Relaxed structures from a DFT study of atomic H adsorbed on Al/Co-terminated CoAl(110) precovered with 3.3 PF3 per nm²

They can include metastable forms and reference structures, such as a clean host or a free molecule. Learned potentials proposed many of the starting structures, and made any amorphous part.

A slab (Al32Co32F9HP3), relaxed in rev-vdW-DF2 with the first 32 atoms held:
77
Lattice="9.8332 0 0 -3.2777 9.2708 0 0 0 22.5" pbc="T T F"
Al 0 0 6
Co 2.458 0 6
Al 4.917 0 6
Co 7.375 0 6
Co -0.819 2.318 6
Al 1.639 2.318 6
Co 4.097 2.318 6
Al 6.555 2.318 6
Al -1.639 4.635 6
Co 0.819 4.635 6
Al 3.278 4.635 6
Co 5.736 4.635 6
Co -2.458 6.953 6
Al 0 6.953 6
Co 2.458 6.953 6
Al 4.917 6.953 6
Co 0.819 1.159 8.007
Al 3.278 1.159 8.007
Co 5.736 1.159 8.007
Al 8.194 1.159 8.007
Al 0 3.477 8.007
Co 2.458 3.477 8.007
Al 4.917 3.477 8.007
Co 7.375 3.477 8.007
Co -0.819 5.794 8.007
Al 1.639 5.794 8.007
Co 4.097 5.794 8.007
Al 6.555 5.794 8.007
Al -1.639 8.112 8.007
Co 0.819 8.112 8.007
Al 3.278 8.112 8.007
Co 5.736 8.112 8.007
Co 2.438 0.012 10.008
Al 4.909 0.002 10.02
Co 7.354 0.008 10.007
Co -0.801 2.302 10.007
Al 1.643 2.324 10.02
Co 4.117 2.31 10.01
Al 6.556 2.321 10.02
Al -1.635 4.63 10.022
Al 3.284 4.645 10.018
Co 5.739 4.634 9.988
Co 0.806 4.651 10.009
Co -2.445 6.938 10.008
Al 4.913 6.947 9.984
Al 0.002 6.955 10.02
Co 2.457 6.957 9.988
Al 6.55 9.264 10.029
Co 2.475 3.499 11.926
Co 7.379 3.464 11.932
Co 5.69 8.039 11.935
Co 0.808 8.111 11.932
Al 8.198 1.131 12.045
Al 3.276 1.168 12.047
Al 0.011 3.477 12.046
Co 4.139 5.848 11.976
Al -1.665 8.104 12.047
Co 0.823 1.163 12.119
Co 5.74 1.169 12.115
Al 4.904 3.516 12.102
Co -0.807 5.799 12.116
Al 1.682 5.794 12.099
Al 6.57 5.765 12.068
Al 3.245 8.117 12.062
H 4.773 7.072 12.977
P 0.797 1.129 14.166
P 5.721 1.134 14.159
P -0.833 5.772 14.16
F 4.339 1.056 14.944
F -0.44 4.446 14.947
F 9.252 1.235 14.953
F 1.571 2.22 15.011
F 6.336 2.325 15.004
F 7.653 6.05 14.955
F 0.084 6.754 15.002
F -1.926 9.135 14.954
F 3.156 9.227 14.953

A slab (Al32Co32F9HP3), relaxed in rev-vdW-DF2 with the first 32 atoms held:
77
Lattice="9.8332 0 0 -3.2777 9.2708 0 0 0 22.5" pbc="T T F"
Al 0 0 6
Co 2.458 0 6
Al 4.917 0 6
Co 7.375 0 6
Co -0.819 2.318 6
Al 1.639 2.318 6
Co 4.097 2.318 6
Al 6.555 2.318 6
Al -1.639 4.635 6
Co 0.819 4.635 6
Al 3.278 4.635 6
Co 5.736 4.635 6
Co -2.458 6.953 6
Al 0 6.953 6
Co 2.458 6.953 6
Al 4.917 6.953 6
Co 0.819 1.159 8.007
Al 3.278 1.159 8.007
Co 5.736 1.159 8.007
Al 8.194 1.159 8.007
Al 0 3.477 8.007
Co 2.458 3.477 8.007
Al 4.917 3.477 8.007
Co 7.375 3.477 8.007
Co -0.819 5.794 8.007
Al 1.639 5.794 8.007
Co 4.097 5.794 8.007
Al 6.555 5.794 8.007
Al -1.639 8.112 8.007
Co 0.819 8.112 8.007
Al 3.278 8.112 8.007
Co 5.736 8.112 8.007
Co 2.439 0.013 10.007
Al 4.91 -0.001 10.022
Co 7.357 0.008 10.008
Co -0.8 2.304 10.008
Al 1.642 2.323 10.021
Co 4.117 2.311 10.009
Al 6.555 2.318 10.02
Al -1.636 4.628 10.02
Al 3.284 4.644 10.017
Co 5.74 4.635 9.987
Co 0.806 4.652 10.009
Co -2.444 6.937 10.008
Al 4.911 6.947 9.983
Al 0.001 6.953 10.021
Co 2.457 6.956 9.988
Al 6.55 9.263 10.027
Co 2.468 3.493 11.927
Co 7.37 3.458 11.932
Co 5.679 8.04 11.933
Co 0.8 8.103 11.933
Al 8.203 1.131 12.046
Al 3.282 1.168 12.049
Al 0.005 3.486 12.048
Co 4.134 5.853 11.975
Al -1.67 8.114 12.044
Co 0.818 1.16 12.121
Co 5.733 1.17 12.117
Al 4.898 3.522 12.094
Co -0.815 5.798 12.117
Al 1.686 5.794 12.098
Al 6.575 5.763 12.062
Al 3.241 8.121 12.07
H 5.096 6.839 12.977
P 0.855 1.213 14.168
P 5.775 1.22 14.161
P -0.787 5.849 14.16
F 2.238 1.112 14.948
F 7.164 1.315 14.933
F 0.31 2.49 14.945
F -1.181 7.182 14.935
F 5.187 0.016 15.008
F 0.084 0.135 15.028
F 5.052 2.383 14.965
F -1.714 4.877 15.002
F 0.553 5.571 14.968

A slab (Al32Co32F9HP3), relaxed in rev-vdW-DF2 with the first 32 atoms held:
77
Lattice="9.8332 0 0 -3.2777 9.2708 0 0 0 22.5" pbc="T T F"
Al 0 0 6
Co 2.458 0 6
Al 4.917 0 6
Co 7.375 0 6
Co -0.819 2.318 6
Al 1.639 2.318 6
Co 4.097 2.318 6
Al 6.555 2.318 6
Al -1.639 4.635 6
Co 0.819 4.635 6
Al 3.278 4.635 6
Co 5.736 4.635 6
Co -2.458 6.953 6
Al 0 6.953 6
Co 2.458 6.953 6
Al 4.917 6.953 6
Co 0.819 1.159 8.007
Al 3.278 1.159 8.007
Co 5.736 1.159 8.007
Al 8.194 1.159 8.007
Al 0 3.477 8.007
Co 2.458 3.477 8.007
Al 4.917 3.477 8.007
Co 7.375 3.477 8.007
Co -0.819 5.794 8.007
Al 1.639 5.794 8.007
Co 4.097 5.794 8.007
Al 6.555 5.794 8.007
Al -1.639 8.112 8.007
Co 0.819 8.112 8.007
Al 3.278 8.112 8.007
Co 5.736 8.112 8.007
Al 0.005 0.008 10.028
Al 4.923 0 10.022
Al 1.644 2.324 9.983
Co 4.099 2.315 9.988
Al 6.554 2.318 10.02
Co 8.999 2.334 10.008
Al -1.642 4.643 10.021
Co 0.815 4.636 9.988
Al 3.271 4.627 10.017
Co 5.749 4.619 10.01
Al 4.913 6.948 10.022
Al 0 6.952 10.021
Co 2.438 6.96 10.009
Co 7.356 6.967 10.008
Co -0.801 9.263 10.008
Co 4.117 9.257 10.008
Co 0.877 1.232 11.933
Co 5.755 1.168 11.932
Co -0.815 5.814 11.932
Co 4.087 5.778 11.927
Al 8.226 1.156 12.044
Co 2.421 3.418 11.974
Al 6.55 5.784 12.049
Al -1.649 8.14 12.046
Al 3.272 8.103 12.049
Al 3.313 1.151 12.069
Al -0.021 3.508 12.064
Al 4.869 3.477 12.097
Co 7.369 3.472 12.117
Al 1.656 5.749 12.095
Co 0.822 8.102 12.117
Co 5.737 8.111 12.121
H 1.467 2.428 12.977
P 7.332 3.414 14.161
P 0.78 8.058 14.161
P 5.699 8.055 14.168
F 7.694 2.07 14.932
F 6.264 6.788 14.946
F -0.609 7.984 14.934
F 4.314 8.134 14.947
F 5.997 3.719 14.966
F 8.279 4.362 15.009
F 1.487 6.886 14.968
F 6.452 9.145 15.03
F 1.386 9.255 15.006

A slab (Al32Co32F9HP3), relaxed in rev-vdW-DF2 with the first 32 atoms held:
77
Lattice="9.8332 0 0 -3.2777 9.2708 0 0 0 22.5" pbc="T T F"
Al 0 0 6
Co 2.458 0 6
Al 4.917 0 6
Co 7.375 0 6
Co -0.819 2.318 6
Al 1.639 2.318 6
Co 4.097 2.318 6
Al 6.555 2.318 6
Al -1.639 4.635 6
Co 0.819 4.635 6
Al 3.278 4.635 6
Co 5.736 4.635 6
Co -2.458 6.953 6
Al 0 6.953 6
Co 2.458 6.953 6
Al 4.917 6.953 6
Co 0.819 1.159 8.007
Al 3.278 1.159 8.007
Co 5.736 1.159 8.007
Al 8.194 1.159 8.007
Al 0 3.477 8.007
Co 2.458 3.477 8.007
Al 4.917 3.477 8.007
Co 7.375 3.477 8.007
Co -0.819 5.794 8.007
Al 1.639 5.794 8.007
Co 4.097 5.794 8.007
Al 6.555 5.794 8.007
Al -1.639 8.112 8.007
Co 0.819 8.112 8.007
Al 3.278 8.112 8.007
Co 5.736 8.112 8.007
Co 2.438 0.008 10.007
Co 7.354 0.012 10.008
Al 9.826 0.002 10.021
Co -0.8 2.31 10.01
Al 1.639 2.321 10.02
Co 4.115 2.303 10.007
Al 6.56 2.324 10.02
Al -1.632 4.645 10.018
Co 0.822 4.634 9.988
Al 3.281 4.63 10.022
Co 5.723 4.651 10.009
Al -0.004 6.947 9.984
Co 2.471 6.938 10.008
Co -2.46 6.957 9.988
Al 4.919 6.955 10.02
Al 1.634 9.264 10.029
Co 2.463 3.464 11.932
Co 7.391 3.498 11.927
Co 0.773 8.039 11.935
Co 5.725 8.111 11.933
Al 3.282 1.131 12.044
Al 8.193 1.168 12.046
Al 4.927 3.477 12.046
Co -0.777 5.849 11.976
Al 3.251 8.104 12.047
Co 0.824 1.169 12.115
Co 5.741 1.164 12.119
Al -0.013 3.517 12.1
Al 1.654 5.765 12.067
Co 4.11 5.799 12.116
Al 6.598 5.794 12.098
Al -1.672 8.117 12.062
H -0.146 7.074 12.978
P 0.81 1.144 14.159
P 5.72 1.132 14.167
P 4.086 5.776 14.16
F 9.264 1.09 14.949
F 4.471 4.449 14.948
F 4.342 1.224 14.956
F 6.483 2.232 15.008
F 1.446 2.33 14.996
F 2.741 6.064 14.956
F 5.01 6.754 14.998
F 3.011 9.144 14.954
F -1.768 9.231 14.955

A slab (Al32Co32F9HP3), relaxed in rev-vdW-DF2 with the first 32 atoms held:
77
Lattice="9.8332 0 0 -3.2777 9.2708 0 0 0 22.5" pbc="T T F"
Al 0 0 6
Co 2.458 0 6
Al 4.917 0 6
Co 7.375 0 6
Co -0.819 2.318 6
Al 1.639 2.318 6
Co 4.097 2.318 6
Al 6.555 2.318 6
Al -1.639 4.635 6
Co 0.819 4.635 6
Al 3.278 4.635 6
Co 5.736 4.635 6
Co -2.458 6.953 6
Al 0 6.953 6
Co 2.458 6.953 6
Al 4.917 6.953 6
Co 0.819 1.159 8.007
Al 3.278 1.159 8.007
Co 5.736 1.159 8.007
Al 8.194 1.159 8.007
Al 0 3.477 8.007
Co 2.458 3.477 8.007
Al 4.917 3.477 8.007
Co 7.375 3.477 8.007
Co -0.819 5.794 8.007
Al 1.639 5.794 8.007
Co 4.097 5.794 8.007
Al 6.555 5.794 8.007
Al -1.639 8.112 8.007
Co 0.819 8.112 8.007
Al 3.278 8.112 8.007
Co 5.736 8.112 8.007
Co 2.437 0.012 10.008
Al 4.909 0.002 10.021
Co 7.354 0.008 10.007
Co -0.802 2.303 10.007
Al 1.643 2.324 10.02
Co 4.116 2.311 10.01
Al 6.555 2.321 10.02
Al -1.636 4.63 10.022
Al 3.284 4.645 10.018
Co 5.738 4.635 9.988
Co 0.806 4.651 10.009
Co -2.446 6.938 10.008
Al 4.912 6.947 9.983
Al 0.002 6.955 10.02
Co 2.456 6.957 9.988
Al 6.55 9.264 10.029
Co 2.473 3.499 11.927
Co 7.378 3.464 11.932
Co 5.689 8.04 11.934
Co 0.808 8.111 11.933
Al 8.197 1.131 12.044
Al 3.275 1.168 12.046
Al 0.009 3.477 12.046
Co 4.139 5.85 11.976
Al -1.666 8.104 12.047
Co 0.823 1.164 12.119
Co 5.74 1.17 12.115
Al 4.902 3.517 12.1
Co -0.807 5.8 12.116
Al 1.682 5.794 12.098
Al 6.57 5.765 12.067
Al 3.244 8.118 12.062
H 4.766 7.079 12.978
P 0.796 1.132 14.167
P 5.722 1.145 14.159
P -0.83 5.778 14.16
F 4.341 1.07 14.946
F -0.425 4.457 14.95
F 9.251 1.244 14.952
F 1.573 2.222 15.01
F 6.337 2.342 14.996
F 7.654 6.046 14.956
F 0.079 6.77 14.998
F -1.933 9.137 14.956
F 3.161 9.244 14.959
